Computed values

Task: estimate the PBEsol result for orthorhombic Hf3SiO8 (space group Cmmm) (remark: doubtful).
Answer: volume 11 Å³ per atom

Task: estimate the PBEsol result for Na6PBi (space group R-3m) (+1.2% biaxial strain in the (0001) plane).
Answer: length of lattice vector a 5.219 Å, c-axis lattice parameter 25.15 Å, crystal density 3.173 g cm⁻³, mean nearest-neighbour (NN) spacing 3.035 Å, distance from sodium to the closest atom in its first coordination shell 2.867 Å and distance from Na to its farthest first-shell neighbor 3.800 Å